Simulation summary

## clean Ru(0001), reaction RuCp2 → C10H9Ru* + H* (by C-H scission; RuCp2 = bis(cyclopentadienyl)ruthenium) at a full inhibitor layer of 3-hexyne (bound by hexyne → C6H9* + ½ H2; 3.2 per nm²), less one molecule per cell,, cell footprint 1.57 nm²
rev-vdW-DF2//r2SCAN+rVV10 results
remark: not checked against measurements
energy change of reaction from isolated reactants to adsorbed products: 0.47 eV

## free-standing fluorite (Fm-3m) CeO₂(110) slab with 8 cation layers, 1 NH₃(ads) per side per cell, cell area 42 Å²
r2SCAN+rVV10 results
remark: not checked against measurements; sensitive to the arrangement of H
magnitude of the vacuum-level step across the film: 0.00 eV
ionisation energy change ΔIE from the bare film (bulk band-edge reference, two-face average): -0.62 eV